compound  symmetry  system  theory  remark  result
InGaZnO4  P2/m  W on In's site next to Zn on Ga's site, Ga and Zn ordered in rows, charge +2, on the In site with 6 O at 2.15 to 2.21 Å  r2SCAN meta-GGA  -  Bader charge of one Zn atom 4.1 Å from the defect center 1.34 e; Bader charge of one Ga atom 4.6 Å from the defect center 1.94 e; Bader charge of one Zn atom 4.7 Å from the defect center 1.34 e
bare w-ZnO(10-10)  -  surface Zn atom (bonded to 3 O, and to Cl of the adsorbate; level with the adsorbate-free surface's top heavy atom; one of 4 alike) beside the adsorbed product of the step HfCl4 → HfCl3* + Cl*, coverage 0.75 per nm²  r²SCAN on r²SCAN+rVV10 geometries  the product may have lower forms  Bader charge on Zn in the ground state 1.24 e; Zn Bader charge (core-hole state, incl. hole charge) 1.83 e; difference between the highest and lowest initial-state Zn 2p3/2 shifts of like atoms 0.65 eV